Simulation summary

compound  symmetry  system  theory  result  experimental value
NbZr3N4  Pm-3m  -  SCAN  density of states within about 0.2 eV of the Fermi level 0.391 states/eV per atom  -
Ag2PdAl  P3m1  at 2.5 GPa  LAK  density of states within about 0.2 eV of the Fermi level 0.348 states/eV per atom  -
AlGa3N2As2  P3m1  in the unit cell of Ga3AlN2P2  PBE+D3(BJ)  density of states within about 0.2 eV of the Fermi level 0.115 states/eV per atom  -
Ge2Au2Te5  P-3m1  in the unit cell of Ge2Sc2Te5  DFT-PBE  density of states within about 0.2 eV of the Fermi level 0.618 states/eV per atom  -
Mn2IrFe  Fm-3m  +1% [001] uniaxial strain, lateral dimensions fixed  DFT-PBE  density of states within about 0.2 eV of the Fermi level 0.884 states/eV per atom; mean Fermi velocity 3.181 10⁵ m/s; spin polarisation near the Fermi level 81.64 %; largest spin moment on one atom 2.689 μB; energy relative to the unstrained cell 0.932 meV/atom; uniaxial stress, positive in tension 2.571 GPa  -
PtCo5Mn2  P4/mmm  -  LAK  density of states within about 0.2 eV of the Fermi level 0.672 states/eV per atom; spin polarisation near the Fermi level -54.11 %; largest spin moment on one atom 3.334 μB  -
Au5Sr  P6/mmm  +0.75% [0001] uniaxial strain  DFT-PBE  density of states within about 0.2 eV of the Fermi level 0.333 states/eV per atom; energy relative to the unstrained cell 0.332 meV/atom; uniaxial stress, positive in tension 0.832 GPa  -
CsCl-type RuSc  -  2 GPa  DFT-PBEsol  density of states within about 0.2 eV of the Fermi level 0.913 states/eV per atom; mean Fermi velocity 5.208 10⁵ m/s; melting point 1969 K  RuSc (B2, Pm-3m) at ambient pressure: melting point 2473 K
Ga2AlN2As  P3m1  -  DFT (LDA)  density of states within about 0.2 eV of the Fermi level 0.162 states/eV per atom  -
PdNiGe2  Pmn2_1  biaxial ε_∥ = -1.5%, (001) plane  DFT-r2SCAN  density of states within about 0.2 eV of the Fermi level 0.291 states/eV per atom; energy relative to the unstrained cell 4.780 meV/atom; mean in-plane stress, positive in tension -3.343 GPa  -
NiPtFe6  P4/mmm  -  PBE+rVV10L  density of states within about 0.2 eV of the Fermi level 0.920 states/eV per atom; spin polarisation near the Fermi level -62.03 %; largest spin moment on one atom 2.774 μB  -
NbTa2Al6  C222  -  WC  density of states within about 0.2 eV of the Fermi level 0.728 states/eV per atom  -
Mo2GeSi3  Amm2  in the unit cell of Ta2GeSi3  DFT-PBEsol  density of states within about 0.2 eV of the Fermi level 0.146 states/eV per atom  -
Fe6GaSb  P-6m2  no spin  DFT (LDA)  density of states within about 0.2 eV of the Fermi level 2.619 states/eV per atom  -
Ni3PtGe2Si2  Pm  +3.6% (100) biaxial strain, out-of-plane dimension fixed  DFT (LDA)  density of states within about 0.2 eV of the Fermi level 0.359 states/eV per atom  -
NiIr2CoSi4  Pm  12 GPa  DFT-PBEsol  density of states within about 0.2 eV of the Fermi level 0.398 states/eV per atom  -